First-principles data

1. Co3Ge2Se2 [R-3m]: MACE-MPA-0 (machine-learned potential) Hill shear modulus 50.00 GPa, Young's modulus E in the Hill approximation 129.4 GPa, C11 176.8 GPa, C12 71.62 GPa, C13 80.75 GPa, C33 129.2 GPa
2. GaAlAsSb [P3m1], in the GaAlPSb lattice: PET-OMAD-S (machine-learned potential) Hill shear modulus 29.60 GPa, Young's modulus E in the Hill approximation 78.12 GPa, C11 111.8 GPa, C12 55.00 GPa, C13 43.56 GPa, C33 142.5 GPa
3. CdHg3MgTe5 [R3m]: MACE-MPA-0+D3(BJ) (machine-learned potential) Hill shear modulus 12.26 GPa, Young's modulus E in the Hill approximation 33.22 GPa, C11 60.23 GPa, C12 30.68 GPa, C13 24.90 GPa, C33 61.70 GPa
4. FrKNaSb [P-3m1], in the FrRbNaSb lattice: PET-MAD-S 1.6+D3(BJ) (machine-learned potential) Hill shear modulus 8.99 GPa, Young's modulus E in the Hill approximation 20.67 GPa, C11 24.91 GPa, C12 5.56 GPa, C13 4.13 GPa, C33 14.36 GPa
5. Mg2Pb2P3As [C2]: DFT (PBEsol) Hill shear modulus 20.79 GPa, Young's modulus E in the Hill approximation 54.87 GPa, Hill-averaged Poisson ratio 0.320, longitudinal acoustic velocity (polycrystalline average) 4.012 km s⁻¹, shear sound speed (polycrystalline) 2.066 km s⁻¹
6. LiLa2AgO2S2 [P-4m2]: SevenNet-l3i5 (machine-learned potential) Hill shear modulus 29.46 GPa, Young's modulus E in the Hill approximation 77.69 GPa, C11 136.8 GPa, C12 52.09 GPa, C13 48.12 GPa, C33 88.50 GPa
7. ScCu2Co [P4/mmm]: SevenNet-l3i5 (machine-learned potential) Hill shear modulus 36.90 GPa, Young's modulus E in the Hill approximation 101.0 GPa, C11 155.3 GPa, C12 129.1 GPa, C13 105.4 GPa, C33 163.4 GPa
8. Ag3BiSe4 [Pc]: MACE-MPA-0 (machine-learned potential) Hill shear modulus 2.59 GPa, Young's modulus E in the Hill approximation 7.60 GPa, highest Gamma-point phonon wavenumber of the calculated cell 159.7 cm-1, energy relative to the ordered I-42m structure 21.43 meV atom⁻¹, Hill-averaged Poisson ratio 0.467, longitudinal acoustic velocity (polycrystalline average) 2.637 km s⁻¹
9. WPd7 [Fm-3m]: PET-OMat-S (machine-learned potential) Hill shear modulus 74.28 GPa, Young's modulus E in the Hill approximation 198.0 GPa, C11 257.9 GPa, C12 166.7 GPa, C44 103.0 GPa, Hill-averaged Poisson ratio 0.333
10. CO2 [P42/mnm], pressurized to 4 GPa: rVV10 Hill shear modulus 10.58 GPa, Young's modulus E in the Hill approximation 28.76 GPa, C11 37.82 GPa, C12 33.51 GPa, C13 29.04 GPa [experiment: CO2 (solid, Pa-3) at ambient pressure: Young's modulus 13.12 GPa (80 K)]
11. Li2ZrF6 [P-31m]: DFT (PBEsol) Hill shear modulus 36.75 GPa, Young's modulus E in the Hill approximation 91.52 GPa, C11 97.76 GPa, C12 30.27 GPa, C13 43.07 GPa
12. HfZrS2Se2 [Cm]: rVV10 Hill shear modulus 23.48 GPa, Young's modulus E in the Hill approximation 58.23 GPa, Hill-averaged Poisson ratio 0.240
13. MgPbSnSe3 [P3m1]: MACE-MPA-0 (machine-learned potential) Hill shear modulus 22.20 GPa, Young's modulus E in the Hill approximation 57.99 GPa, C11 73.18 GPa, C12 32.84 GPa, C13 39.52 GPa, C33 79.86 GPa
14. Sc6O6SeS2 [P-31m]: DFT (PBEsol) Hill shear modulus 76.38 GPa, Young's modulus E in the Hill approximation 194.8 GPa, C11 235.7 GPa, C12 104.0 GPa, C13 94.64 GPa
15. Pd5Cu [P4/mmm]: MACE-MPA-0 (machine-learned potential) Hill shear modulus 48.30 GPa, Young's modulus E in the Hill approximation 129.9 GPa, C11 221.2 GPa, C12 72.70 GPa, C13 125.7 GPa, C33 167.9 GPa
16. Pr2Hf2O5S2 [I4/mmm]: MACE-MPA-0 (machine-learned potential) Hill shear modulus 51.40 GPa, Young's modulus E in the Hill approximation 136.2 GPa, C11 217.2 GPa, C12 82.20 GPa, C13 96.97 GPa, C33 181.7 GPa
17. Ag2CdGeSSe3 [Amm2]: PET-OMAD-S (machine-learned potential) Hill shear modulus 15.45 GPa, Young's modulus E in the Hill approximation 42.41 GPa, highest Gamma-point phonon wavenumber of the calculated cell 331.0 cm-1, energy relative to the ordered Cm structure 2.180 meV atom⁻¹, Hill-averaged Poisson ratio 0.373, longitudinal acoustic velocity (polycrystalline average) 3.683 km s⁻¹
18. Fe3CoNi4 [P4/mmm]: EAM (force field) Hill shear modulus 59.30 GPa, Young's modulus E in the Hill approximation 157.1 GPa, C11 269.6 GPa, C12 46.61 GPa, C13 131.7 GPa, C33 182.4 GPa
19. SnPtTe4 [Imma]: PET-OMat-S (machine-learned potential) Hill shear modulus 14.26 GPa, Young's modulus E in the Hill approximation 36.25 GPa, Hill-averaged Poisson ratio 0.271, longitudinal acoustic velocity (polycrystalline average) 2.540 km s⁻¹, shear sound speed (polycrystalline) 1.424 km s⁻¹, elastic-constant Debye temperature T_D 148.0 K
20. AgAuZnSiTe4 [I-4]: DFT (PBEsol) Hill shear modulus 17.22 GPa, Young's modulus E in the Hill approximation 46.65 GPa, C11 66.92 GPa, C12 44.02 GPa, C13 47.37 GPa, C33 69.78 GPa
21. Ta5Al2C3 [R-3m]: PET-OMat-S (machine-learned potential) Hill shear modulus 124.5 GPa, Young's modulus E in the Hill approximation 310.7 GPa, C11 354.9 GPa, C12 111.9 GPa, C13 144.9 GPa, C33 329.2 GPa
22. MgLi2SnS4 [I-42m]: PBEsol+D3(BJ) Hill shear modulus 14.91 GPa, Young's modulus E in the Hill approximation 40.15 GPa, C11 59.37 GPa, C12 44.90 GPa, C13 35.88 GPa
23. Ti3MoCu4 [R-3m]: EAM (force field) Hill shear modulus 46.12 GPa, Young's modulus E in the Hill approximation 123.7 GPa, C11 223.6 GPa, C12 96.03 GPa, C13 70.60 GPa, C33 246.3 GPa
24. W2Cu5Pt7Au2 [I-42m]: EAM (force field) Hill shear modulus 54.11 GPa, Young's modulus E in the Hill approximation 149.7 GPa, C11 301.9 GPa, C12 147.8 GPa, C13 196.3 GPa, C33 238.0 GPa